Simulation summary

amorphous Y2Si2O7 network, one N2 molecule, at one cell's bottleneck, in a ring of 3 Y, 2 Si and 5 O atoms, centred 1.74 Å from the nearest atom of the undisturbed glass, closest contact N to O 2.27 Å, at the transition state; r2SCAN+rVV10 (remark: a learned potential made the glass; bonds of the glass change; a lower path may be missing); q_Bader(molecule) -0.11 e; bond length of the molecule 1.121 Å; maximum displacement d_max of any glass atom 0.72 Å; distortion energy of the glass matrix 1.36 eV
amorphous GeSe network, one H2O molecule, at one cell's bottleneck, in a ring of 8 Ge and 6 Se atoms, centred 2.29 Å from the nearest atom of the undisturbed glass, closest contact O to Ge 2.09 Å, at the transition state; r2SCAN+rVV10 (remark: a learned potential made the glass; a lower path may be missing); q_Bader(molecule) -0.07 e; maximum bond length in the molecule 1.006 Å; maximum displacement d_max of any glass atom 1.54 Å; distortion energy of the glass matrix 1.33 eV